Calculated properties

| Formula | System | Theory | Remark | Result |
|---|---|---|---|---|
| clean Ir(111) | ordered monolayer of the amine C6H7N (R-NH2 → RNH2*, R = phenyl) | BEEF-vdW on rev-vdW-DF2 geometries | this kind of calculation missed its lab check; at one density or more, not every molecule is bonded to the surface | packing density with the lowest energy per molecule among 3.93, 4.49 and 5.24 4.49 molecules/nm² |
| clean Re(0001) | ordered monolayer of the carboxylic acid C11H5F17O2 (R-COOH → RCOO* + ½ H2, R = 1H,1H,2H,2H-perfluorodecyl) | rev-vdW-DF2 | this kind of calculation missed its lab check | packing density with the lowest energy per molecule among 2.54, 3.05 and 3.81 3.05 molecules/nm² |
| alpha-phase Al<sub>2</sub>O<sub>3</sub> with a clean exposed (1-102) plane | ordered monolayer of the phosphonic acid C6H7O3P (R-PO(OH)2 → RPO3H* + H*, R = phenyl, H* on a surface anion) | r2SCAN+rVV10 on rev-vdW-DF2 geometries | this kind of calculation missed its lab check; at one density or more, protons moved, so the layer isn't quite the equation's product | packing density with the lower energy per molecule (2.74 vs. 4.11) 4.11 molecules/nm² |
| clean Pd(111) | ordered monolayer of the carboxylic acid C19H38O2 (R-COOH → RCOO* + ½ H2, R = octadecyl) | rev-vdW-DF2 | this kind of calculation missed its lab check; r2SCAN+rVV10's magnetism here may be an artefact | packing density with the lowest energy per molecule among 3.81, 4.36 and 5.09 4.36 molecules/nm² |
| bare Ag(111) | ordered monolayer of the alkyne C12H5F17 (R-C≡CH → RCC* + ½ H2, R = 1H,1H,2H,2H-perfluorodecyl) | rev-vdW-DF2 | this kind of calculation missed its lab check | packing density with the lowest energy per molecule among 2.32, 2.78 and 3.47 3.47 molecules/nm² |
| bare monoclinic ZrO2(-111) | ordered monolayer of the carboxylic acid C12H22O2 (R-COOH → RCOO* + H*, R = undec-10-enyl, H* on a surface anion) | optB88-vdW on rev-vdW-DF2 geometries | this kind of calculation missed its lab check | packing density with the lower energy per molecule (2.25 vs. 4.51) 2.25 molecules/nm² |
| clean Al(111) | ordered monolayer of the thiol C11H25NS (R-SH → RS* + ½ H2, R = 11-aminoundecyl) | optB88-vdW on rev-vdW-DF2 geometries | this kind of calculation missed its lab check | packing density with the lowest energy per molecule among 3.63, 4.15 and 4.84 3.63 molecules/nm² |
| uncoated AlN(10-10) substrate | ordered monolayer of the carboxylic acid C5H10O2 (R-COOH → RCOO* + H*, R = butyl, H* on a surface anion) | BEEF-vdW on rev-vdW-DF2 geometries | this kind of calculation missed its lab check | packing density with the lowest energy per molecule among 2.59, 3.24 and 4.32 2.59 molecules/nm² |
| bare tetragonal SrTiO3(001), TiO2-ended | ordered monolayer of the carboxylic acid C11H5F17O2 (R-COOH → RCOO* + H*, R = 1H,1H,2H,2H-perfluorodecyl, H* on a surface anion) | BEEF-vdW on rev-vdW-DF2 geometries | this kind of calculation missed its lab check | packing density with the lowest energy per molecule among 1.65, 2.2 and 3.3 3.30 molecules/nm² |
| bare Ni(111) | ordered monolayer of the carboxylic acid C12H24O2 (R-COOH → RCOO* + ½ H2, R = undecyl) | r2SCAN+rVV10 on rev-vdW-DF2 geometries | this kind of calculation missed its lab check | packing density with the lowest energy per molecule among 3.85, 4.81 and 5.5 4.81 molecules/nm² |
| hydroxylated rutile SnO2(110), with 4.7 terminal OH and 4.7 bridging OH per nm² | ordered monolayer of the aminosilane C14H16F17NSi (O-H* + R-SiMe2(NMe2) → O-SiMe2R* + HNMe2, R = 1H,1H,2H,2H-perfluorodecyl) | r2SCAN+rVV10 on rev-vdW-DF2 geometries | this kind of calculation missed its lab check; sensitive to the slab's thickness | packing density with the lower energy per molecule (2.33 vs. 3.11) 2.33 molecules/nm² |
| bare TiN(100) | ordered monolayer of the carboxylic acid C12H24O3 (R-COOH → RCOO* + ½ H2, R = 11-hydroxyundecyl) | r2SCAN+rVV10 on rev-vdW-DF2 geometries | this kind of calculation missed its lab check | packing density with the lowest energy per molecule among 3.2, 3.74 and 4.48 4.48 molecules/nm² |